Calculated properties

Calculations on a •Si≡O_3 centre near the Si(001)/SiO2 interface (model 2) (2.6 Å into the amorphous SiO2 from interface 1, total charge +1, reaction: Si-H + H on an anion → bare Si + H2) with hybrid DFT (HSE06) (remark: one path at one site in one model; the reactants have a lower arrangement; this method missed its lab check) yield an E_rel of the initial state (ref. neutral DB alone, H2(g) and one hole at the Si VB edge) of -0.95 eV.